Simulation summary

formula; case; functional; remark; result
amorphous In-Ga-Zn-O (In:Ga:Zn = 4:2:3); In atom (bonded to 6 O at 2.18 to 2.27 Å), non-defective cell, melt-quench realization 6; LAK on r²SCAN geometries; "such values missed their lab check, which had only other elements; a learned potential made the glass"; C_Q(¹¹⁵In) 114 MHz
amorphous InGaZnO4 with a low mass density of 5.24 g cm⁻³; "In atom (bonded to 5 O; 2.78 Å from the defect) at interstitial H (charge -1; as a hydroxyl; nearest metals In at 2.6 Å, In at 2.6 Å, Ga at 2.7 Å, Ga at 2.8 Å and In at 2.8 Å)"; HSE06 on r²SCAN geometries; "such values missed their lab check, which had only other elements; a learned potential made the glass; metals trap two of the electrons, and in HSE06 such forms are almost never as stable as charge +1"; C_Q(¹¹⁵In) -332 MHz
amorphous In-Ga-Zn-O (In:Ga:Zn = 3:2:1); "In atom (bonded to 6 O and 1 H; to 6 O without the defect; 2.00 Å from the defect) at interstitial H (charge -1; as H on metal; nearest metals In at 1.7 Å, In at 2.0 Å, Ga at 2.6 Å, Ga at 2.7 Å and Ga at 3.5 Å)"; HSE06 on r²SCAN geometries; "such values missed their lab check, which had only other elements; a learned potential made the glass; usually not the lowest form at this charge"; C_Q(¹¹⁵In) 173 MHz
amorphous In-Ga-Zn-O (In:Ga:Zn = 10:1:1); "In atom (bonded to 6 O; to 5 O without the defect; 2.76 Å from the defect) at interstitial H (charge -1; as a hydroxyl; nearest metals In at 2.5 Å, In at 2.6 Å, In at 2.8 Å, In at 2.8 Å and Zn at 3.4 Å)"; LAK on r²SCAN geometries; "such values missed their lab check, which had only other elements; a learned potential made the glass; it may ionize in a larger cell; metals trap two of the electrons, and in HSE06 such forms are almost never as stable as charge +1; the sign means little, as η is near 1"; C_Q(¹¹⁵In) 153 MHz
In-Ga-O in the amorphous phase (In:Ga at. ratio 1:2); "In atom (bonded to 5 O; 3.88 Å from the defect) at an O vacancy holding one H (charge +1; as H on metal; the missing O was bonded to 4 Ga; nearest metals Ga at 1.8 Å, Ga at 2.0 Å, Ga at 2.2 Å, Ga at 2.2 Å and Ga at 3.3 Å)"; HSE06 on r²SCAN geometries; "such values missed their lab check, which had only other elements; a learned potential made the glass"; C_Q(¹¹⁵In) -257 MHz
amorphous In-Ga-Zn oxide (In:Ga:Zn = 1:1:4); "In atom (bonded to 5 O; 3.87 Å from the defect) at interstitial H (charge +1; as a hydroxyl; nearest metals Ga at 2.5 Å, Zn at 2.5 Å, Zn at 2.5 Å, Zn at 2.6 Å and Zn at 2.9 Å)"; LAK on r²SCAN geometries; "such values missed their lab check, which had only other elements; a learned potential made the glass"; C_Q(¹¹⁵In) 245 MHz
amorphous In-Ga oxide (In:Ga = 3:1); "In atom (bonded to 6 O; 2.78 Å from the defect) at interstitial H (charge -1; as a hydroxyl; nearest metals In at 2.6 Å, In at 2.7 Å, In at 2.8 Å, In at 2.9 Å and In at 3.1 Å)"; HSE06 on r²SCAN geometries; "such values missed their lab check, which had only other elements; a learned potential made the glass; it may ionize in a larger cell; metals trap two of the electrons, and in HSE06 such forms are almost never as stable as charge +1; the sign means little, as η is near 1"; C_Q(¹¹⁵In) 137 MHz
In-Ga-O in the amorphous phase (In:Ga at. ratio 2:1); "In atom (bonded to 6 O; 2.57 Å from the defect) at interstitial H (charge -1; as a hydroxyl; nearest metals Ga at 2.4 Å, In at 2.6 Å, In at 2.6 Å, Ga at 2.8 Å and In at 2.9 Å)"; HSE06 on r²SCAN geometries; "such values missed their lab check, which had only other elements; a learned potential made the glass; metals trap two of the electrons, and in HSE06 such forms are almost never as stable as charge +1"; C_Q(¹¹⁵In) -90 MHz
In2O3 with an amorphous structure; In atom (bonded to 5 O at 2.10 to 2.18 Å), non-defective cell, melt-quench realization 4; HSE06 on r²SCAN geometries; "such values missed their lab check, which had only other elements; a learned potential made the glass; the sign means little, as η is near 1"; C_Q(¹¹⁵In) 178 MHz
amorphous In-Ga-Zn oxide (In:Ga:Zn = 1:2:1); In atom (bonded to 6 O at 2.06 to 2.50 Å), defect-free, quenched sample 4; LAK on r²SCAN geometries; "such values missed their lab check, which had only other elements; a learned potential made the glass"; C_Q(¹¹⁵In) 225 MHz
amorphous In-Ga-Zn-O (In:Ga:Zn = 5:1:3); In atom (bonded to 6 O at 2.08 to 2.41 Å), non-defective cell, melt-quench realization 1; r²SCAN with semicore states; "such values missed their lab check, which had only other elements; a learned potential made the glass"; C_Q(¹¹⁵In) 294 MHz
amorphous In-Ga-Zn-O (In:Ga:Zn = 4:1:1); "In atom (bonded to 6 O; 3.79 Å from the defect) at interstitial H (charge -1; as H on metal; nearest metals In at 1.8 Å, In at 2.1 Å, Zn at 2.2 Å, Zn at 2.8 Å and Ga at 3.0 Å)"; r2SCAN; "such values missed their lab check, which had only other elements; a learned potential made the glass; the structure isn't a minimum in HSE06; usually not the lowest form at this charge"; "C_Q(¹¹⁵In) 344 MHz; ηQ 0.69"
amorphous In-Zn oxide (In:Zn = 2:1); "In atom (bonded to 6 O; 3.69 Å from the defect) at an O vacancy (charge +2; the missing O was bonded to 3 In; nearest metals In at 2.2 Å, In at 2.2 Å, In at 2.8 Å, In at 3.3 Å and In at 3.6 Å)"; r2SCAN; "such values missed their lab check, which had only other elements; a learned potential made the glass; includes a lasting rearrangement of the glass"; "C_Q(¹¹⁵In) 233 MHz; ηQ 0.45"
In-Zn-O in the amorphous phase (In:Zn at. ratio 5:1); In atom (bonded to 6 O at 2.08 to 2.33 Å), non-defective cell, melt-quench realization 1; r2SCAN; "such values missed their lab check, which had only other elements; a learned potential made the glass"; "C_Q(¹¹⁵In) 174 MHz; ηQ 0.39"
amorphous In-Ga-Zn-O (In:Ga:Zn = 2:1:1); In atom (bonded to 5 O at 2.05 to 2.22 Å), non-defective cell, melt-quench realization 7; r2SCAN; "such values missed their lab check, which had only other elements; a learned potential made the glass"; "C_Q(¹¹⁵In) -169 MHz; ηQ 0.52"
amorphous In-Ga-Zn-O (In:Ga:Zn = 3:1:2); "In atom (bonded to 5 O; 3.83 Å from the defect) at an O vacancy (charge 0; the missing O was bonded to 3 In and 1 Zn; nearest metals Zn at 1.5 Å, In at 2.0 Å, In at 2.4 Å, In at 2.7 Å and In at 3.4 Å)"; HSE06 on r²SCAN geometries; "such values missed their lab check, which had only other elements; a learned potential made the glass; includes a lasting rearrangement of the glass"; C_Q(¹¹⁵In) -185 MHz
In-Ga-O in the amorphous phase (In:Ga at. ratio 1:1); "In atom (bonded to 6 O; 3.20 Å from the defect) at an O vacancy (charge +2; the missing O was bonded to 1 In and 2 Ga; nearest metals Ga at 1.8 Å, In at 2.3 Å, Ga at 2.7 Å, Ga at 2.8 Å and In at 3.2 Å)"; LAK on r²SCAN geometries; "such values missed their lab check, which had only other elements; a learned potential made the glass; includes a lasting rearrangement of the glass"; C_Q(¹¹⁵In) 156 MHz
amorphous In-Ga-Zn-O (In:Ga:Zn = 2:1:2); "In atom (bonded to 5 O; 3.68 Å from the defect) at an O vacancy (charge 0; the missing O was bonded to 1 In, 1 Ga and 1 Zn; nearest metals Ga at 1.6 Å, Zn at 1.6 Å, In at 2.0 Å, In at 3.5 Å and Ga at 3.6 Å)"; r2SCAN; "such values missed their lab check, which had only other elements; a learned potential made the glass"; "C_Q(¹¹⁵In) -162 MHz; ηQ 0.85"
amorphous In-Ga-Zn-O (In:Ga:Zn = 2:2:1); "In atom (bonded to 6 O; to 5 O without the defect; 3.31 Å from the defect) at interstitial H (charge -1; as H on metal; nearest metals In at 1.8 Å, In at 2.0 Å, Ga at 2.8 Å, In at 3.1 Å and Zn at 3.2 Å)"; r2SCAN; "such values missed their lab check, which had only other elements; a learned potential made the glass; usually not the lowest form at this charge"; "C_Q(¹¹⁵In) -263 MHz; ηQ 0.49"
amorphous In-Ga-Zn oxide (In:Ga:Zn = 3:1:1); "In atom (bonded to 5 O; 3.13 Å from the defect) at interstitial H (charge +1; as a hydroxyl; nearest metals Zn at 2.4 Å, In at 2.6 Å, Ga at 2.7 Å, In at 3.1 Å and In at 3.1 Å)"; LAK on r²SCAN geometries; "such values missed their lab check, which had only other elements; a learned potential made the glass; the sign means little, as η is near 1"; C_Q(¹¹⁵In) -234 MHz
amorphous In-Ga-Zn oxide (In:Ga:Zn = 1:1:2); In atom (bonded to 6 O at 2.12 to 2.24 Å), defect-free, quenched sample 5; LAK on r²SCAN geometries; "such values missed their lab check, which had only other elements; a learned potential made the glass"; C_Q(¹¹⁵In) 145 MHz
amorphous In-Zn oxide (In:Zn = 1:1); "In atom (bonded to 5 O; 2.68 Å from the defect) at interstitial H (charge -1; as a hydroxyl; nearest metals Zn at 2.5 Å, In at 2.6 Å, In at 2.7 Å, Zn at 2.8 Å and In at 2.8 Å)"; HSE06 on r²SCAN geometries; "such values missed their lab check, which had only other elements; a learned potential made the glass; it may ionize in a larger cell; metals trap two of the electrons, and in HSE06 such forms are almost never as stable as charge +1; includes a lasting rearrangement of the glass"; C_Q(¹¹⁵In) 145 MHz
amorphous In-Ga-Zn-O (In:Ga:Zn = 5:1:6); "In atom (bonded to 5 O; to 6 O without the defect; 2.49 Å from the defect) at an O vacancy holding one H (charge -1; as H on metal; the missing O was bonded to 2 In and 2 Zn; nearest metals In at 1.6 Å, In at 1.9 Å, In at 2.5 Å, Zn at 2.5 Å and Zn at 2.8 Å)"; HSE06 on r²SCAN geometries; "such values missed their lab check, which had only other elements; a learned potential made the glass; it may ionize in a larger cell; metals trap two of the electrons, and in HSE06 such forms are almost never as stable as charge +1; includes a lasting rearrangement of the glass; the sign means little, as η is near 1"; C_Q(¹¹⁵In) 140 MHz